Calculated properties

Q: What does r2SCAN meta-GGA give for one N atom replacing one O atom in a-InGaZnO4 at a reduced density of 4.75 g/cm³ (at an O site originally bonded to Ga at 1.83 Å, In at 2.10 Å, In at 2.21 Å) (remark: a learned potential made the glass; not checked against measurements, and a related check on crystals missed; one site in one model)?
A: The O vacancy filling energy relative to ½N2 (q = 0 empty, q = -1 filled, EF at the CBM, negative if exothermic) is 1.06 eV and the O vacancy filling energy relative to ½N2 (q = +2 empty, q = -1 filled, EF at the CBM, negative if exothermic) is -0.20 eV.